{"formula": "amorphous Si65Al28La7 oxide", "xc": "HSE06", "remark": "a learned potential made the glass", "calculated gap with tail states [eV]": 6.02}
{"formula": "hafnium aluminum lanthanum oxynitride glass (Hf0.48Al0.26La0.26O1.468N0.181)", "xc": "r2SCAN", "remark": "a learned potential made the glass", "static dielectric constant": 18.1}
{"formula": "HfTiSiOx glass (Hf:Ti:Si = 58:36:6)", "xc": "r2SCAN", "remark": "a learned potential made the glass", "static dielectric constant": 21.1}
{"formula": "amorphous As27Ge25Se30Te18", "xc": "r2SCAN", "remark": "a learned potential made the glass", "static dielectric constant": 14.5}
{"formula": "yttrium scandium oxide glass (Sc/(Y+Sc) = 0.17)", "xc": "r2SCAN with HSE06's shift", "remark": "a learned potential made the glass", "calculated Tauc gap [eV]": 5.26, "refractive index at 633 nm": 2.006}
{"formula": "In0.51Zn0.29Al0.2Ox glass", "xc": "r2SCAN+rVV10", "remark": "a learned potential made the glass", "density [g/cm³]": 5.944, "Young's modulus [GPa]": 111, "mean coordination of the cations": 5.03, "mean bond length [Å]": 2.054, "formation energy [eV/atom]": -2.03}
{"formula": "amorphous Si60La25Al15 oxide", "xc": "r2SCAN", "remark": "a learned potential made the glass", "formation energy [eV/atom]": -3.151}
{"formula": "amorphous Sn55In19Ge18Al8 oxide", "xc": "r2SCAN", "remark": "a learned potential made the glass", "static dielectric constant": 12.6}
{"formula": "S0.365As0.27Ge0.18Sb0.1Se0.086 glass", "xc": "HSE06", "remark": "a learned potential made the glass", "calculated gap without tail states [eV]": 2.14}
{"formula": "a-Si0.83Sc0.17OxNy (N/(N+O) = 0.25)", "xc": "a learned potential", "density [g/cm³]": 2.674, "number density [atoms/nm³]": 75.89, "mean coordination of the cations": 4.227}
{"formula": "HfZrSiOx glass (Hf:Zr:Si = 62:20:18)", "xc": "r2SCAN with HSE06's shift", "remark": "a learned potential made the glass", "calculated Tauc gap [eV]": 5.44, "refractive index at 633 nm": 2.000}
{"formula": "amorphous Ge26Sb6Te56Se12", "xc": "r2SCAN with HSE06's shift", "remark": "a learned potential made the glass; this method failed a lab check: Tauc gap, between like materials", "calculated Tauc gap [eV]": 0.632}
{"formula": "amorphous Sn79Al16W5 oxide", "xc": "r2SCAN with HSE06's shift", "remark": "a learned potential made the glass", "calculated Tauc gap [eV]": 2.87, "refractive index at 633 nm": 2.023}
{"formula": "glassy Zr0.67Cu0.26Ni0.07", "xc": "r2SCAN", "remark": "a learned potential made the glass", "density [g/cm³]": 7.040, "mean coordination": 12.2, "mean bond length [Å]": 3.011, "formation energy [eV/atom]": -0.0367}
{"formula": "aluminum yttrium silicon oxynitride glass (Al0.49Y0.26Si0.25O1.264N0.241)", "xc": "r2SCAN+rVV10", "remark": "a learned potential made the glass", "density [g/cm³]": 3.619, "Young's modulus [GPa]": 128, "mean coordination of the cations": 4.83, "mean bond length [Å]": 1.966, "formation energy [eV/atom]": -3.00}
{"formula": "Ta0.88Al0.07Nb0.05Ox glass", "xc": "r2SCAN+rVV10", "remark": "a learned potential made the glass", "density [g/cm³]": 6.836, "Young's modulus [GPa]": 82.0, "mean coordination of the cations": 5.43, "mean bond length [Å]": 1.938, "formation energy [eV/atom]": -3.01}
{"formula": "Sn0.62Si0.29In0.09Ox glass", "xc": "r2SCAN with HSE06's shift", "remark": "a learned potential made the glass", "calculated Tauc gap [eV]": 2.89, "refractive index at 633 nm": 1.896}
{"formula": "lanthanum magnesium oxynitride glass (La0.75Mg0.25O1.123N0.168)", "xc": "r2SCAN", "remark": "a learned potential made the glass", "static dielectric constant": 25.2}
{"formula": "glassy Co0.63B0.24W0.13", "xc": "r2SCAN", "remark": "a learned potential made the glass", "density [g/cm³]": 10.44, "mean coordination": 12.0, "mean bond length [Å]": 2.427, "formation energy [eV/atom]": 0.0557}
{"formula": "amorphous La29Pb25Te46 oxide", "xc": "r2SCAN", "remark": "a learned potential made the glass", "static dielectric constant": 19.3}
{"formula": "hafnium aluminum oxynitride glass (Hf0.95Al0.05O1.562N0.276)", "xc": "r2SCAN", "remark": "a learned potential made the glass", "static dielectric constant": 21.9}
{"formula": "Si0.57La0.43Ox glass", "xc": "r2SCAN+rVV10", "remark": "a learned potential made the glass", "density [g/cm³]": 4.333, "Young's modulus [GPa]": 74.4, "mean coordination of the cations": 5.40, "mean bond length [Å]": 2.142, "formation energy [eV/atom]": -3.37}
{"formula": "aluminum magnesium oxynitride glass (Al0.91Mg0.09O1.132N0.216)", "xc": "r2SCAN", "remark": "a learned potential made the glass", "static dielectric constant": 8.36}
{"formula": "silicon barium oxynitride glass (Si0.93Ba0.07O0.321N1.073)", "xc": "r2SCAN with HSE06's shift", "remark": "a learned potential made the glass", "calculated Tauc gap [eV]": 4.72, "refractive index at 633 nm": 1.923}